Simulation summary

HSE06 on r2SCAN geometries predicts that heavily doped InAs (F-43m) with 3.12% substitution of In by Y ([Y] = 5.6×10²⁰ cm⁻³) (periodically arranged neutral impurities, cell dimensions from r2SCAN+rVV10 for the undoped crystal, no spin-orbit interaction) (remark: this method missed its lab check) has a calculated Δ(EC − EV) on doping for the host-like band edges of 0.153 eV.

transition-state theory on HSE06-D3(BJ)//r2SCAN+rVV10 gives the reaction CH3* + H* → CH4(g) (recombinative desorption) at two bonded surface atoms (Ga-CH3 and N-H) on otherwise clean Al0.5Ga0.5N(10-10) (1.27 nm² cell) (remark: r2SCAN+rVV10 missed its lab check on barriers; one random arrangement of the alloy) a lg(k/s⁻¹) at 700 °C of 1.2, a lg(k/s⁻¹) at 900 °C of 3.2 and a lg(k/s⁻¹) at 1100 °C of 4.7.

HISS gives interstitial F near the interface of amorphous HfO2 on amorphous InGaZn4O7 (4.6 Å into the amorphous HfO2 from interface 1, bonded to 2 Hf at charge +1, bonded to 3 Hf at charge -1, Fermi level at the VBM of amorphous InGaZn4O7, against F2 molecules) (remark: one site in one model; includes a wider rearrangement of the stack; not checked against measurements) a defect formation energy in charge state 0 of -1.50 eV.

DD-r2SCAN gives the W_Hf–Si_Hf center in monoclinic hafnium(IV) oxide (No. 14) (N↑ − N↓ equivalent to 1 μB at q = +3 and 0 μB at q = +2) (remark: the same atoms are lower as another defect; from an extrapolated curve; such values missed their lab check) a ΔE_rel at q = +3, initial geometry q = +2 of 1.25 eV and a dimensionless Huang–Rhys coupling constant S for the defect relaxing in charge state +3 from its charge +2 geometry of 39.

DFT-r2SCAN predicts that an extra Ge atom in OSG (SiCOH) with a methyl group on every Si (charge state +2, EF at midgap, averaged over the lowest-energy site of each cell) (remark: not checked against measurements; the glass is a bond-switching model) has an E_sol (ref. bulk Ge) of 4.99 eV and a solution energy with a gas-phase Ge atom as reference of 1.11 eV.

r2SCAN+rVV10 gives a Si dangling bond (backed by two Si and one Ge, a centre of the Pb family) near the interface of SiO2/Si0.5Ge0.5(001) strained to Si (0.9 Å into the Si0.5Ge0.5 from interface 1, total charge 0, reaction: Si• + HF → Si-F + H) (remark: one path at one site in one model; the released atom ends up bonded, not free; an end point may not be fully relaxed; the path dips below its end; not checked against measurements) an EFS relative to neutral DB + HF(g) of -0.52 eV.

HSE06 on r2SCAN+rVV10 geometries gives polar orthorhombic (Pca21) HfO2 with Al on 6.25% of the cation sites and W on 3.12% of the cation sites (stress-free, one quasi-random Hf29Al2WO64 cell, uniform polarization reversal with oxygen crossing the cation planes, through Pbcm) (remark: not checked against measurements) a polarisation switching barrier of 195.6 meV per formula unit.

DFT-r2SCAN predicts that an O atom (bonded to 1 In, 2 Ga and 1 Zn; to 1 In and 2 Ga without the defect; 2.62 Å from the defect) at interstitial H (charge -1; as H on metal; nearest metals Ga at 1.7 Å, Zn at 1.8 Å, Ga at 2.7 Å, Ga at 3.1 Å and In at 3.2 Å) in amorphous In-Ga-Zn-O (In:Ga:Zn = 2:3:1) (remark: not checked against measurements; a learned potential made the glass; usually not the lowest form at this charge; without the cell's charged background, about 0.2 eV higher per unit of positive charge; with the core hole its sign may differ) has a ΔEB(O 1s, initial state) with respect to the pristine-film O average of 0.13 eV and an initial-state O 1s core-level shift (CLS) from the same atom's binding energy in the pristine structure of 0.13 eV.

r2SCAN ΔSCF on HSE06 geometries gives an Al atom (bonded to 4 N at 1.85 to 2.13 Å; 2.0 Å from the defect's centre; 3.3 Å into the Al0.25Ga0.75N from the interface at the Ga face (0001) of GaN) at interstitial H (charge +1; 5.3 Å into the Al0.25Ga0.75N from the interface at the Ga face (0001) of GaN) in a stack of coherently strained Al0.25Ga0.75N on GaN(0001) (remark: atoms' shifts narrowly missed their lab check; one small model of the interface; the alloy is an ordered stand-in; the frozen core made Al's shifts 12% off in test molecules) an Al 2p CLS vs. the mean BE in the defect-free Al0.25Ga0.75N interior of 0.96 eV.

optB88-vdW//rev-vdW-DF2 predicts that the reaction Zr(CH3O)(MeCp)2(CH3)* → Zr(CH3O)(MeCp)(CH3)* + (MeCp)* on Si-terminated ZrSi2(021) (axes c < a < b) (remark: this method puts whole depositions too far uphill) has a ΔE_rxn (species adsorbed separately) of -0.62 eV.

DFT-r2SCAN gives interstitial Na at the Cd core of the 30° Shockley partial in cubic cadmium(II) telluride (No. 216) (Burgers vector 1/6⟨112⟩, line along ⟨110⟩, glide plane (111), core structure: glide set, unreconstructed, one defect per 18.5 Å of line) (remark: not checked against measurements; includes the potential of a charged line, which depends on the cell) a Fermi level above the bulk VBM at which the defect at the core changes between charge states +1 and -1 of 0.86 eV.

LAK with a full core hole on r2SCAN geometries gives an O atom (neighbours Ga at 1.82 Å (which has 4 O), Ga at 1.95 Å (5 O), Zn at 1.98 Å (4 O)) in Ga-Zn-O in the amorphous phase (Ga:Zn at. ratio 2:1) (quenched sample no. 4, free of defects, convolved with a 1 eV broadening function, energies calibrated on the observed peak of ZnO) (remark: not checked against measurements; a learned potential made the glass) a maximum cross-section σ_max of the 1st of 2 O K-edge absorption peaks of 1.00 Mb and a cross section at the 2nd of 2 maxima in the O K-edge NEXAFS of 0.78 Mb.

DFT-HSE06 gives the F_i–Li_Ga center in gallium mononitride (charge -2, spin 1/2, about Cs symmetry, nucleus: N with 3 Ga at 1.88 to 1.93 Å, with the most spin) a ¹⁴N Fermi contact hyperfine constant of 35.1 MHz, an axial part b of the ¹⁴N hyperfine interaction (A∥ = a_iso + 2b) of 39.0 MHz, a ¹⁴N quadrupole coupling constant e²qQ/h of 3.84 MHz, a quadrupole asymmetry parameter of 0.04, a Voronoi atomic spin population ρ of 0.804 electrons and an atomic s spin population ρs (PAW sphere) of 0.023 electrons.

PBEsol ΔSCF on HSE06 geometries gives an O atom (bonded to 1 Ga at 1.86 Å and 3 Zn at 2.00 to 2.11 Å; 3.3 Å from the defect's centre; 4.2 Å into the amorphous InGaZn4O7 from the interface) at an O vacancy (charge +2; 1.0 Å into the amorphous InGaZn4O7 from the interface) in a stack of all-amorphous Al2O3-on-InGaZn4O7 stack (remark: atoms' shifts narrowly missed their lab check; one small model of the interface; includes a wider rearrangement of the stack) a ΔBE(O 1s) vs. the interior mean of defect-free amorphous InGaZn4O7 of 0.52 eV, an initial-state part of ΔEB(O 1s) w.r.t. the mean EB of interior sites in amorphous InGaZn4O7 with the defect absent of 0.32 eV and a core-hole relaxation contribution to the O 1s chemical shift vs. the defect-free a-InGaZn4O7 interior average of 0.20 eV.

a collision-limit estimate on ωB97M(2)//PBE0-D3(BJ) gives the gas-phase reaction Ir(C5Me5)(C2H4)2 → Ir(C2H4)2 + C5Me5 (remark: not checked against measurements; far from the other functionals) a log10 of an upper bound on the high-pressure rate constant in s⁻¹ at 200 °C of -24.9, a log10 of an upper bound on the high-pressure rate constant in s⁻¹ at 300 °C of -17.0 and a log10 of an upper bound on the high-pressure rate constant in s⁻¹ at 400 °C of -11.5.

DFT-r2SCAN predicts that an O atom (bonded to 1 In and 2 Ga; 2.83 Å from the defect) at interstitial H (charge -1; as H on metal; nearest metals Ga at 1.7 Å, In at 2.1 Å, Ga at 2.5 Å, Ga at 3.1 Å and Ga at 3.4 Å) in In-Ga-O in the amorphous phase (In:Ga at. ratio 1:2) (remark: such values missed their lab check; a learned potential made the glass; usually not the lowest form at this charge) has a ¹⁷O C_Q of 4.04 MHz and a η (EFG) of 0.48.

r2SCAN on r2SCAN+rVV10 geometries gives a freestanding (101)-oriented tetragonal Hf0.5Zr0.5O2 (P42/nmc) thin film with a thickness of 5 cation layers (planes indexed in a 3.6 × 3.6 × 5.2 Å lattice, alternating hafnium and zirconium planes, NH replacing oxygen at 2 site(s) per 45 Å² on each face) (remark: not checked against measurements; the bare film is only metastable) an E_sub per O replaced by NH (referenced to the clean slab, NH3 consumed, H2O formed, negative if favored) of 1.022 eV.

DFT-HSE06 gives a dangling bond on a Ga atom bonded to three N, with O added, near the interface of Si3N4 on the polar orientations of Al0.25Ga0.75N (in Al0.25Ga0.75N, 0.6 Å from the metal-polar Al0.25Ga0.75N(0001)/Si3N4 interface (no. 1)) (remark: one site in one model; shallow levels aren't counted; a lower structure may be missing; the passivant also bonds to other atoms) a lowest-energy charge state over the entire Al0.25Ga0.75N bandgap of -1 e.

DFT-PBEsol predicts that tin atom replacing aluminum at the Σ3 [1-10](111) symmetric tilt grain boundary in RhAl of CsCl type (solute concentration at the boundary of 1 atom/0.61 nm²) (remark: not checked against measurements) has an energy of the solute at its most stable segregation site minus that on a substitutional site in bulk RhAl of -0.71 eV.

DFT-HSE06 predicts that Re_Al in cubic ordered AlSb0.125As0.875 (No. 216) (ordered alloy, 16e, local environment 3As+1Sb, average bond 2.49 Å) (remark: a charge may not be stable) has a most positive stable charge of 2 e.

HISS predicts that the indium vacancy complexed with 2 H in the vicinity of the interface of amorphous Al2O3 with bixbyite-type In2O3(001) (3.7 Å from interface 1, on the bixbyite In2O3 side) (remark: one site in one model; a metastable level in HSE06; the same calculation in HSE06 missed its lab check) has a position of the +2/+1 defect level above the bixbyite In2O3 valence band maximum of 1.71 eV and a position of the +1/0 defect level above the bixbyite In2O3 valence band maximum of 1.11 eV.

LAK on r2SCAN geometries predicts that the metal with the most spin at an O vacancy holding one H (charge 0; with one electron trapped on metals) in amorphous In-Ga-Zn-O (In:Ga:Zn = 1:2:1) (remark: not checked against measurements; a learned potential made the glass; the isotropic part lacks core polarization; such forms are almost never the stable ones; some sites may ionize in a larger cell) has a mean ¹¹⁵In Fermi-contact coupling over 10 sites that are In of 4839 MHz, an isotropic ¹¹⁵In HFCC (minimum over 10 sites with In as that atom) of 2115 MHz, a ¹¹⁵In isotropic hyperfine constant A_iso (highest of the 10 sites at which that atom is In) of 8607 MHz and a variation (1σ) of the isotropic hyperfine coupling constant of the ¹¹⁵In nucleus over 10 sites where that metal is In of 2431 MHz.

PBEsol ΔSCF on r2SCAN geometries gives the C_i–Ti_Si center in 4H-carborundum (4H polytype, charge 0, on the Si site with 4 C at 1.88 to 1.89 Å and the C site with 4 Si at 1.89 Å, atom: Ti with 6 C at 2.01 to 2.80 Å, part of the defect) (remark: such values missed their lab check, which had only other elements) a Ti 2p BE shift referenced to the titanium-on-silicon defect with charge 0 of -0.84 eV.

optB88-vdW on rev-vdW-DF2 geometries gives an ordered monolayer of the thiol C12H23F3S (R-SH → RS* + ½ H2, R = 12,12,12-trifluorododecyl) on bare Rh(111) (4.6 molecules per nm², 2 per cell) (remark: this kind of calculation missed its lab check; such changes were mostly too negative; noisy by about 0.05 eV) a work function change upon coating of 0.21 eV.

r2SCAN-D4//ωB97X-D3(BJ) gives the gas-phase dissociative electron attachment e⁻ + AsH(NEtMe)2 → As(NEtMe)2⁻ + H (remark: not checked against measurements) a minimum energy thermochemically required for the reaction at 0 K of 1.96 eV.

DD-PBE0 on HSE06 geometries gives the Zn_Ga–Fe_Ga center in beta-gallium sesquioxide (No. 12) (charge +2, spin 3, on the Ga site with 4 O at a mean 1.84 Å and the Ga site with 6 O at a mean 2.00 Å, about C1 symmetry, nucleus: O with 3 Ga at 1.87 to 2.04 Å, 5.77 Å from the atom with the most spin) (remark: the ground state is unsure) an isotropic hyperfine parameter a for ¹⁷O of -11.0 MHz, an anisotropic part b of the ¹⁷O hyperfine interaction (A∥ = a_iso + 2b) of -8.09 MHz and a Voronoi atomic spin population ρ of 0.287 electrons.

ωB97M-V/C-PCM//B3LYP-D4 predicts that water-induced Ge–O bond scission in aqueous Ge(OH)3-OGe(OH)3 (a molecular model of GeO2) (1 further explicit water, in pure water, associative path) (remark: this method missed its lab check; in ωB97M-V/SMD it lies below a neighboring minimum, so is no barrier from that side) has a G(TS1) − G(separated reactants) for Ge–O formation at 25 °C of 21.9 kJ/mol.

DFT-HSE06 gives Zn on Al's site near the interface of amorphous Al2O3 on amorphous InGaZnO4 (2.0 Å into the amorphous Al2O3 from interface 2, at a site bonded to 4 O) (remark: one site in one model; shallow levels aren't counted) a stable charge state at the VBM of amorphous InGaZnO4 of 1 e and a stable defect charge for the Fermi level at the bottom of the conduction band of amorphous InGaZnO4 of -1 e.

RPBE//r2SCAN+rVV10 predicts that the reaction Cl* + H* → HCl(g) (recombinative desorption) at an adatom and the nearest rest atom (N-H and In-Cl) on otherwise H-terminated InN(0001)-(2×2) with N adatoms (1.30 nm² supercell) (remark: r2SCAN+rVV10 missed its lab check on barriers; a structure isn't fully relaxed; no saddle was found) has an E_act of 3.48 eV.

r2SCAN+rVV10 gives the etch step (*Ge)GeF3 → *GeF + GeF2(g) (GeF2 leaving) on hydrogen-terminated germanium (111) with one Ge-H bond per top-layer atom (cell area 1.25 nm²) (remark: this method missed its lab check on desorption) a reaction energy (products separated) of 1.21 eV.

r2SCAN+rVV10 gives a single Pd adatom on bare CoSi2(111), ending in a Si-Co-Si trilayer (remark: this method missed its lab check on metal adatoms) an energy of adsorption from the free atom (negative for stable adsorption) of -5.428 eV.

RPBE+D4 gives Al diffusion along the coincidence interface of Cu(111) with two sheets of 2H-MoS2 (commensurate 19:12 interface supercell, rotated 6.6°, MoS2 strained -0.2%/-0.2%) (remark: the same calculation in r2SCAN missed its lab check; an idealized interface) a migration barrier of the Al_Cu–V_Cu complex in the [-101] direction of 1.23 eV and a migration barrier of the Al_Cu–V_Cu complex in the [1-21] direction of 1.23 eV.